Compound	Symmetry	Method	Result
V$_3$S	I$\bar{4}$2m	DFT (PBE)	shear modulus 98.9 GPa; Young modulus 255 GPa
MnRhPdAs	P4/nmm	r2SCAN meta-GGA	V/N 14.7 A^3/atom